DFT results

At the GW (G0W0@PBE) level, W2SSe3 [P3m1, trigonal] shows a theoretical minimum vertical band gap of 1.751 eV.
At the LDA level, Cs2Ga2SO3 [R-3m, rhombohedral] shows a theoretical minimum vertical band gap of 2.205 eV.